OH/α-quartz SiO<sub>2</sub>(0001), geminal silanol density 9.7 nm⁻², molecular adsorption, coverage 0.70 nm⁻² | HSE06-D3//r2SCAN+rVV10 (remark: the same calculation in r2SCAN+rVV10 missed its lab check) | energy of adsorption, negative when adsorption is favorable: -0.41 eV
NH<sub>3</sub> adsorbed on Si(111)-(1×1)-F with monolayer F termination of the top Si atoms, molecular adsorption, coverage 0.87 nm⁻² | rev-vdW-DF2//r2SCAN+rVV10 (remark: not checked against measurements; an idealized termination) | energy of adsorption, negative when adsorption is favorable: -0.37 eV
(3-aminopropyl)triethoxysilane adsorbed on amorphous Al2O3 with 7.2 OH per nm², coverage 0.45 per nm², intact | rev-vdW-DF2//r2SCAN+rVV10 (remark: not checked against measurements; one small patch, and a learned potential made the glass; the surface is metastable, as it has a lower form) | energy of adsorption, negative when adsorption is favorable: -2.13 eV
CH2CCH2 adsorbed on Ir(211) | rev-vdW-DF2 (remark: this method missed its lab check) | E<sub>ad</sub> (negative = bound): -3.01 eV | formation energy relative to CH<sub>4</sub>(g) and H<sub>2</sub>(g): 1.69 eV
CH<sub>2</sub>C(OH)CHCO_ads on platinum (111) | rev-vdW-DF2 (remark: this method missed its lab check) | E<sub>ad</sub> (negative = bound): -2.92 eV | E<sub>form</sub> (ref. CH<sub>4</sub>(g), H<sub>2</sub>O(g), H<sub>2</sub>(g)): 4.10 eV
SiBr2 adsorbed on Si-terminated Mo3Si(110) | r2SCAN+rVV10//rev-vdW-DF2 (remark: the same calculation in rev-vdW-DF2 missed its lab check; some starts fell apart, so it may be short-lived) | E<sub>ad</sub> (negative = bound): -2.80 eV | E<sub>form</sub> (ref. HBr(g), SiH<sub>4</sub>(g), H<sub>2</sub>(g)): -2.74 eV
Al(C2H5)3 adsorbed on Al-terminated θ-CuAl2(001) | RPBE//rev-vdW-DF2 (remark: the same calculation in rev-vdW-DF2 missed its lab check) | E<sub>ad</sub> (negative = bound): -0.02 eV | formation energy w.r.t. Al(s) + CH<sub>4</sub>(g) + H<sub>2</sub>(g): 4.94 eV
SiH<sub>4</sub>(ads) on Si-terminated t-MoSi<sub>2</sub>(112) (F precoverage = 14.5 nm⁻²), surface cell area 1.24 nm² | optB88-vdW//rev-vdW-DF2 (remark: the same calculation in rev-vdW-DF2 missed its lab check on clean surfaces; the surface itself rearranges; the layer has a lower arrangement that the search missed; may include a further rebuilding of the surface) | E<sub>ad</sub> (negative = bound): -0.40 eV | change in adsorption energy relative to the clean surface (positive = weaker binding): -0.12 eV
SiH<sub>2</sub>Cl<sub>2</sub> on O-precovered Mo(110) (half monolayer, threefold hollows, 2×1 periodicity), molecular adsorption, coverage 0.89 nm⁻² | rev-vdW-DF2 (remark: not checked against measurements; at best metastable, as a reacted form is lower in r2SCAN+rVV10) | energy of adsorption, negative when adsorption is favorable: -0.46 eV
ReF<sub>6</sub>(ads) on clean Cu(111), molecular adsorption, coverage 1.14 nm⁻² | rev-vdW-DF2 (remark: the same calculation in r2SCAN+rVV10 missed its lab check) | energy of adsorption, negative when adsorption is favorable: -1.21 eV
aniline adsorbed on fluorinated monoclinic HfO2(-111), with 18.3 F per nm², molecular adsorption, coverage 0.76 nm⁻² | RPA@PBEsol//r2SCAN+rVV10 (remark: not checked against measurements; the surface is metastable, as it has a lower form; a bond of the surface opens) | energy of adsorption, negative when adsorption is favorable: -1.59 eV
HNMe2 adsorbed on bare θ-TaN(0001), ending in Ta, coverage 1.12 per nm², intact | rev-vdW-DF2 (remark: the same calculation in r2SCAN+rVV10 missed its lab check; the surface is metastable, as it has a lower form) | energy of adsorption, negative when adsorption is favorable: -1.36 eV
RuO<sub>4</sub> on fluorinated β-Ga<sub>2</sub>O<sub>3</sub>(010) (2.9 terminal F and 8.7 bridging F per nm²), molecular adsorption, coverage 0.73 nm⁻² | ωB97M-V//r2SCAN+rVV10 (remark: not checked against measurements; the surface is metastable, as it has a lower form) | energy of adsorption, negative when adsorption is favorable: -1.06 eV
CH3I adsorbed on Co(0001) | RPBE//rev-vdW-DF2 (remark: the same calculation in rev-vdW-DF2 missed its lab check) | E<sub>ad</sub> (negative = bound): -0.16 eV | E<sub>form</sub> (ref. CH<sub>4</sub>(g), HI(g), H<sub>2</sub>(g)): 0.58 eV
CF3 adsorbed on a free monolayer of MoS2, coverage 0.72 per nm², intact | ωB97M-V//r2SCAN+rVV10 (remark: not checked against measurements) | energy of adsorption, negative when adsorption is favorable: -0.24 eV
BCl<sub>3</sub> adsorbed on a-Si<sub>2</sub>N<sub>2</sub>O (1.7 NH<sub>2</sub> nm⁻², 3.4 OH nm⁻², 3.4 NH nm⁻²), molecular adsorption, coverage 0.85 nm⁻² | r2SCAN+rVV10 (remark: not checked against measurements; one small patch, and a learned potential made the glass; the surface is metastable, as it has a lower form; a bond of the surface opens) | energy of adsorption, negative when adsorption is favorable: -1.50 eV